DFT results

When a neutral oxygen interstitial in ordered AlP0.4As0.6 [R3m, No. 160] (40-atom supercell) is calculated with DFT-r2SCAN, the maximum change in position of a host atom is 0.386 Å. We ran DFT-PBEsol on a neutral hydrogen interstitial in LaAu [Cmcm, No. 63] (24-atom supercell at -0.5% (001) epitaxial strain) and found that its maximum change in position of a host atom is 0.219 Å. We ran DFT-PBEsol on a neutral oxygen self-interstitial in ordered GeZr0.5Ti0.5O4 [C222, No. 21] (36-atom supercell) and found that its maximum change in position of a host atom is 0.247 Å. When a neutral indium self-interstitial in ordered In0.5Ga1.5O3 [R3, No. 146] (40-atom supercell) is calculated with DFT-PBEsol, the maximum change in position of a host atom is 2.229 Å. We ran DFT-PBEsol on a neutral sulfur self-interstitial in defect chalcopyrite ZnGa2S4 (35-atom supercell) and found that its maximum change in position of a host atom is 1.210 Å. We ran DFT (LDA) on a neutral O interstitial in SiO2 [P3121] (27-atom cell) and found that its maximum change in position of a host atom is 0.891 Å. We ran DFT-PBEsol on a neutral H interstitial in HfZr2N3 [I4/mmm] (30-atom cell) and found that its maximum change in position of a host atom is 0.105 Å. When a neutral nitrogen interstitial in ZrPtSi [Pnma, No. 62] (24-atom supercell) is calculated with DFT-PBE, the maximum change in position of a host atom is 0.258 Å. We ran DFT (LDA) on a neutral O interstitial in Ga3AsSb2 [P3m1] (under +3% of biaxial strain in the (0001) plane ({111} on the underlying cubic axes), 24-atom cell) and found that its maximum change in position of a host atom is 0.520 Å. When a neutral germanium self-interstitial in ordered PtGe0.5Si0.5 [Pmc21, No. 26] (32-atom supercell) is calculated with DFT-r2SCAN, the maximum change in position of a host atom is 2.281 Å. We ran DFT-r2SCAN on a neutral Ge interstitial in Ge4Si [Imm2] (30-atom cell) and found that its maximum change in position of a host atom is 2.565 Å. When a neutral oxygen self-interstitial in ordered Mg2Zr0.5Ti0.5O4 [C2/m, No. 12] (28-atom supercell) is calculated with DFT-PBEsol, the maximum change in position of a host atom is 0.781 Å. When a neutral zinc self-interstitial in ordered Sc2Mg0.5Zn0.5S4 [F-43m, No. 216] (28-atom supercell) is calculated with DFT-PBEsol, the maximum change in position of a host atom is 2.181 Å. We ran DFT-PBE on a neutral titanium self-interstitial in rhombohedral BaTiO3 (35-atom supercell) and found that its maximum change in position of a host atom is 0.652 Å. When a neutral boron self-interstitial in omega-WB2 (48-atom supercell) is calculated with DFT-PBEsol, the maximum change in position of a host atom is 0.069 Å. When a neutral Ge interstitial in SnSiGe2 [Pmn21] (32-atom cell) is calculated with DFT-r2SCAN, the maximum change in position of a host atom is 0.204 Å. When a neutral In interstitial in In2AlGaN4 [Pm] (32-atom cell) is calculated with DFT (LDA), the maximum change in position of a host atom is 1.895 Å. We ran DFT-PBE on a neutral antimony self-interstitial in CdZrSb2 [P3m1, No. 156] (36-atom supercell) and found that its maximum change in position of a host atom is 0.373 Å. We ran DFT-PBE on a neutral hydrogen interstitial in LaAu2 [Imma, No. 74] (24-atom supercell) and found that its maximum change in position of a host atom is 0.075 Å. When a neutral O interstitial in Hf2Zr2C3N [R-3m] (32-atom cell) is calculated with DFT-r2SCAN, the maximum change in position of a host atom is 0.160 Å. We ran DFT-PBEsol on a neutral Y interstitial in GaY2N3 [P3m1] (24-atom cell) and found that its maximum change in position of a host atom is 2.019 Å. We ran DFT-PBE on a neutral missing silicon atom in GeSiCSn [R3m, No. 160] (biaxially strained by -2% in the (0001) plane (ordered-cell indices), supercell of 28 atoms) and found that its maximum change in position of a host atom is 0.471 Å. We ran DFT-r2SCAN on a neutral oxygen interstitial in RuB2 [Pmmn, No. 59] (24-atom supercell) and found that its maximum change in position of a host atom is 0.371 Å. When a neutral selenium self-interstitial in gamma-GaSe (28-atom supercell) is calculated with PBE+D3(BJ), the maximum change in position of a host atom is 1.104 Å. When a neutral hydrogen interstitial in InBP2 [R3m, No. 160] (28-atom supercell) is calculated with DFT-r2SCAN, the maximum change in position of a host atom is 0.761 Å. We ran DFT-PBE on a neutral carbon interstitial in AlCu [R-3m, No. 166] (32-atom supercell) and found that its maximum change in position of a host atom is 0.127 Å. We ran DFT-PBE on a neutral missing oxygen atom in HfGeO4 [I41/a, No. 88] (24-atom supercell) and found that its maximum change in position of a host atom is 0.320 Å. When a neutral missing oxygen atom (site 3 of 6) in ordered InAl0.5Ga0.5O3 [Cm, No. 8] (30-atom supercell) is calculated with DFT-PBEsol, the maximum change in position of a host atom is 0.126 Å. When a neutral Li interstitial in zinc-blende InSb [F-43m] (32-atom cell) is calculated with DFT-r2SCAN, the maximum change in position of a host atom is 0.057 Å. We ran DFT-PBEsol on a neutral Sb interstitial in NiSbSe4 [P2/m] (24-atom cell) and found that its maximum change in position of a host atom is 2.607 Å. When a neutral lithium interstitial in ordered Sc0.8In0.2N [C2/m, No. 12] (30-atom supercell) is calculated with DFT-PBE, the maximum change in position of a host atom is 0.287 Å. We ran DFT-PBEsol on a neutral hydrogen interstitial in ordered Sc0.25In0.5Ga0.25N [P3m1, No. 156] (32-atom supercell) and found that its maximum change in position of a host atom is 0.243 Å.